Simulation summary

MACE-MPA-0 (machine-learned potential) gives Al3Ga2PSb4 (R3m) a lowest zone-centre optic mode frequency (negative when imaginary) of 35.53 cm^-1. r²SCAN+rVV10 predicts that PbSr3Se4 (P4/mmm) (biaxial ε∥ = +0.5%, (001) plane) has a volume per atom of 30 Å³/atom. r2SCAN predicts that HfVO4 (I41md) has an E_f of -3.1 eV per atom. r2SCAN gives ordered CrSn0.5Ge1.5 (Amm2) an average nearest-neighbor distance around Ge (CN = 14) of 2.882 Å.